Simulation summary

amorphous HfO₂ surface bearing 6.7 OH groups per nm², trichloro(cyclopentadienyl)hafnium adsorbed on a full inhibitor layer of butanethiol (bound by BuSH + OH* → C4H9S* + H2O; 3.3 per nm²), supercell area of 1.19 nm²
functional: transition-state theory on ωB97M-V//r²SCAN+rVV10
remark: not checked against measurements; one patch of a glass that a learned potential made; with estimated vibrations
Arrhenius activation energy of molecular desorption (250 °C): 1.59 eV
log10 of the rate constant of molecular desorption in s⁻¹ (150 °C): 0.0
log10 of the rate constant of molecular desorption in s⁻¹ (250 °C): 3.6
log10 of the rate constant of molecular desorption in s⁻¹ (350 °C): 6.1

(110) face of tungsten with a half monolayer of atomic oxygen adsorbed in threefold hollow positions (2×1 periodicity), MoO2Cl2 adsorbed on a full inhibitor layer of (dimethylamino)trimethylsilane (bound by SiMe3(NMe2) → SiC3H9* + C2H6N*; 1.2 per nm²), less one molecule per cell,, supercell area of 1.70 nm²
functional: transition-state theory on r²SCAN+rVV10
remark: not checked against measurements; with estimated vibrations
Arrhenius activation energy of molecular desorption (400 °C): 2.31 eV
log10 of the prefactor of molecular desorption in s⁻¹ (400 °C): 18.3
log10 of the rate constant of molecular desorption in s⁻¹ (250 °C): -4.0
log10 of the rate constant of molecular desorption in s⁻¹ (400 °C): 1.0
log10 of the rate constant of molecular desorption in s⁻¹ (550 °C): 4.1

clean Ru(0001), tricarbonyl(trimethylenemethane)ruthenium adsorbed on a full inhibitor layer of phenol (bound by phenol → C6H5O* + ½ H2; 2.5 per nm²), less one molecule per cell,, supercell area of 1.57 nm²
functional: transition-state theory on rev-vdW-DF2//r²SCAN+rVV10
remark: not checked against measurements; with estimated vibrations
Arrhenius activation energy of molecular desorption (250 °C): 3.46 eV
log10 of the rate constant of molecular desorption in s⁻¹ (150 °C): -23.1
log10 of the rate constant of molecular desorption in s⁻¹ (250 °C): -15.2
log10 of the rate constant of molecular desorption in s⁻¹ (350 °C): -9.8

amorphous SiO₂ surface bearing 4.1 OH groups per nm², dicarbonyl(cyclopentadienyl)cobalt adsorbed on a full inhibitor layer of bis(dimethylamino)dimethylsilane (bound by SiMe2(NMe2)2 + H* → SiC4H12N* + C2H7N; 2.1 per nm²), less one molecule per cell,, supercell area of 1.45 nm²
functional: transition-state theory on r²SCAN+rVV10
remark: not checked against measurements; one patch of a glass that a learned potential made; the reference layer relaxed to a lower form; the slab has a lower form; with estimated vibrations
Arrhenius activation energy of molecular desorption (250 °C): 0.55 eV
log10 of the prefactor of molecular desorption in s⁻¹ (250 °C): 17.2
log10 of the rate constant of molecular desorption in s⁻¹ (150 °C): 10.6
log10 of the rate constant of molecular desorption in s⁻¹ (250 °C): 11.9
log10 of the rate constant of molecular desorption in s⁻¹ (350 °C): 12.7